First-principles data

| Crystal | Space group | Theory | CIELAB lightness | CIE 1976 a* coordinate | CIE 1976 b* coordinate | CIELAB chroma |
|---|---|---|---|---|---|---|
| Ta2Nb3Al | Cmmm | DFT (r2SCAN) | 82 | -1 | 10 | 10 |
| Ba2In15Bi2 | R-3m | DFT (r2SCAN) | 90 | 1 | -2 | 2 |
| SrPdCu<sub>2</sub>Ga<sub>4</sub> | R-3m | DFT (r2SCAN) | 79 | 4 | 9 | 10 |
| Ca<sub>6</sub>Ni<sub>2</sub>Cu | Immm | DFT (r2SCAN) | 81 | 2 | 3 | 3 |